Simulation summary

* TiC(100)-supported Rh_6 cluster (bare support), most favorable adsorption geometry found, cluster unreacted with the surface: RPBE (remark: the same calculation in r2SCAN+rVV10 missed its lab check; a larger cell may hold a lower, longer shape; rests on an intact structure that is metastable against reacting with the surface) dissociation energy for loss of one atom as an isolated adatom 1.20 eV, fragmentation energy into adsorbed clusters of 4 and 2 atoms 1.22 eV, fragmentation energy into adsorbed clusters of 3 and 3 atoms 1.31 eV
* 6-atom copper nucleus on α-cristobalite SiO$_{2}$(101) bearing 4.9 single (non-geminal) silanols per nm², most favorable adsorption geometry found, cluster unreacted with the surface: PBEsol (remark: the same calculation in r2SCAN+rVV10 missed its lab check; may include a change of the surface itself; a cluster changed between flat and heaped in this method; the flat form isn't level) dissociation energy for loss of one atom as an isolated adatom 2.85 eV
* Rh_4 on single-layer MoSe$_{2}$, most favorable adsorption geometry found, cluster unreacted with the surface: r2SCAN+rVV10 (remark: this method missed its lab check; rests on an intact structure that is metastable against reacting with the surface) dissociation energy for loss of one atom as an isolated adatom 1.57 eV, fragmentation energy into adsorbed clusters of 2 and 2 atoms 1.88 eV
* W cluster with 6 atoms on a free-standing MoS$_{2}$ single layer containing V_S at one in 16 top S sites, most favorable adsorption geometry found, cluster unreacted with the surface: r2SCAN+rVV10 (remark: this method missed its lab check; each separated part has a vacancy of its own; rests on an intact structure that is metastable against reacting with the surface; the program warned about an electronic state) dissociation energy for loss of one atom as an isolated adatom 0.84 eV, fragmentation energy into adsorbed clusters of 4 and 2 atoms 2.05 eV, fragmentation energy into adsorbed clusters of 3 and 3 atoms 2.61 eV
* 5-atom W cluster on TiN(111) capped by 1 ML NH occupying the N sites of the following layer, most favorable adsorption geometry found, cluster unreacted with the surface: RPBE (remark: the same calculation in r2SCAN+rVV10 missed its lab check; a larger cell may hold a lower, longer shape; rests on an intact structure that is metastable against reacting with the surface; an idealized termination) dissociation energy for loss of one atom as an isolated adatom 0.71 eV
* a 4-atom Ni cluster on bare β-Mo2N(001), lowest form found, unreacted with the surface: PBEsol (remark: the same calculation in r2SCAN+rVV10 missed its lab check; rests on an intact structure that is metastable against reacting with the surface) dissociation energy for loss of one atom as an isolated adatom 0.24 eV
* Mg_5 cluster on the clean distorted cubic TaN(100) surface, most favorable adsorption geometry found, cluster unreacted with the surface: r2SCAN+rVV10 (remark: this method missed its lab check; a larger cell may hold a lower, longer shape; the program warned about an electronic state; the slab's magnetism may be an artefact; a soft, vacancy-free slab, unlike the real crystal) dissociation energy for loss of one atom as an isolated adatom 0.58 eV
* Ru(0001)-supported Bi5 cluster, most favorable adsorption geometry found, cluster unreacted with the surface: PBEsol (remark: the same calculation in r2SCAN+rVV10 missed its lab check; a larger cell may hold a lower, longer shape) dissociation energy for loss of one atom as an isolated adatom -0.05 eV
* Co_4 on single-layer WS$_{2}$, most favorable adsorption geometry found, cluster unreacted with the surface: r2SCAN+rVV10 (remark: this method missed its lab check; rests on an intact structure that is metastable against reacting with the surface) dissociation energy for loss of one atom as an isolated adatom 1.21 eV, fragmentation energy into adsorbed clusters of 2 and 2 atoms 1.63 eV
* a 6-atom In cluster on monolayer WSe2, lowest form found, unreacted with the surface: r2SCAN+rVV10 (remark: this method missed its lab check; a larger cell may hold a lower, longer shape) dissociation energy for loss of one atom as an isolated adatom 1.40 eV
* cluster of 3 Pd atoms on a 1L h-BN sheet, most favorable adsorption geometry found, cluster unreacted with the surface: rev-vdW-DF2 (remark: the same calculation in r2SCAN+rVV10 missed its lab check; the program warned about an electronic state) dissociation energy for loss of one atom as an isolated adatom 1.22 eV
* a 6-atom In cluster on Si(111), with one H on each top Si atom, lowest form found, unreacted with the surface: rev-vdW-DF2 (remark: the same calculation in r2SCAN+rVV10 missed its lab check; a larger cell may hold a lower, longer shape; rests on an intact structure that is metastable against reacting with the surface) dissociation energy for loss of one atom as an isolated adatom 1.56 eV, fragmentation energy into adsorbed clusters of 4 and 2 atoms 2.10 eV, fragmentation energy into adsorbed clusters of 3 and 3 atoms 2.68 eV
* 6-atom Ru cluster on the β-Si$_{3}$N$_{4}$(10$\bar{1}$0) surface terminated by 4.5 NH$_{2}$ and 4.5 NH per nm², most favorable adsorption geometry found, cluster unreacted with the surface: PBEsol (remark: the same calculation in r2SCAN+rVV10 missed its lab check; may include a change of the surface itself; an atom lies within the surface; rests on an intact structure that is metastable against reacting with the surface) dissociation energy for loss of one atom as an isolated adatom 3.02 eV
* a 5-atom Ir cluster on bare α-MoO3(010), lowest form found, unreacted with the surface: rev-vdW-DF2 (remark: the same calculation in r2SCAN+rVV10 missed its lab check; an atom lies within the surface; rests on an intact structure that is metastable against reacting with the surface) dissociation energy for loss of one atom as an isolated adatom 1.47 eV
* a 6-atom Mo cluster on bare rutile TiO2(110), lowest form found, unreacted with the surface: r2SCAN+rVV10 (remark: this method missed its lab check; the program warned about an electronic state; depends on the slab's thickness) dissociation energy for loss of one atom as an isolated adatom 1.66 eV
* 4-atom Mo cluster on hydroxylated monoclinic HfO2(-111), with 2.3 terminal OH and 2.3 bridging OH per nm², most favorable adsorption geometry found, cluster unreacted with the surface: rev-vdW-DF2 (remark: the same calculation in r2SCAN+rVV10 missed its lab check; may include a change of the surface itself; rests on an intact structure that is metastable against reacting with the surface) dissociation energy for loss of one atom as an isolated adatom 3.37 eV
* 6-atom aluminum cluster supported on hydroxylated α-Al$_{2}$O$_{3}$(0001) bearing 15.3 bridging OH per square nanometre, most favorable adsorption geometry found, cluster unreacted with the surface: r2SCAN+rVV10 (remark: this method missed its lab check; may include a change of the surface itself; rests on an intact structure that is metastable against reacting with the surface) dissociation energy for loss of one atom as an isolated adatom 1.84 eV
* a 6-atom Cu cluster on 4H-SiC(0001), with one H on each top Si atom, lowest form found, unreacted with the surface: rev-vdW-DF2 (remark: the same calculation in r2SCAN+rVV10 missed its lab check; rests on an intact structure that is metastable against reacting with the surface; the program warned about an electronic state) dissociation energy for loss of one atom as an isolated adatom 2.36 eV
* Ag(111)-supported Pt6 cluster, most favorable adsorption geometry found, cluster unreacted with the surface: r2SCAN+rVV10 (remark: this method missed its lab check; a larger cell may hold a lower, longer shape; rests on an intact structure that is metastable against reacting with the surface) dissociation energy for loss of one atom as an isolated adatom 1.74 eV
* Cu(111)-supported W5 cluster, most favorable adsorption geometry found, cluster unreacted with the surface: PBEsol (remark: the same calculation in r2SCAN+rVV10 missed its lab check; rests on an intact structure that is metastable against reacting with the surface) dissociation energy for loss of one atom as an isolated adatom 3.38 eV
* Au_4 supported on non-terminated Ge(100) with a p(2×2) buckled-dimer structure, most favorable adsorption geometry found, cluster unreacted with the surface: PBEsol (remark: the same calculation in r2SCAN+rVV10 missed its lab check; may include a change of the surface itself; an atom lies within the surface; rests on an intact structure that is metastable against reacting with the surface; the flat form isn't level) dissociation energy for loss of one atom as an isolated adatom 0.63 eV
* Ir(111)-supported Ta5 cluster, most favorable adsorption geometry found, cluster unreacted with the surface: RPBE (remark: the same calculation in r2SCAN+rVV10 missed its lab check; rests on an intact structure that is metastable against reacting with the surface) dissociation energy for loss of one atom as an isolated adatom -0.10 eV
* cluster of 6 Ta atoms on a single layer of 1T-HfS$_{2}$, most favorable adsorption geometry found, cluster unreacted with the surface: r2SCAN+rVV10 (remark: this method missed its lab check; rests on an intact structure that is metastable against reacting with the surface; the program warned about an electronic state) dissociation energy for loss of one atom as an isolated adatom 1.60 eV
* AlN(10$\bar{1}$0)-supported Mn_3 cluster (bare support), most favorable adsorption geometry found, cluster unreacted with the surface: r2SCAN+rVV10 (remark: this method missed its lab check; the program warned about an electronic state; the flat form isn't level) dissociation energy for loss of one atom as an isolated adatom 0.01 eV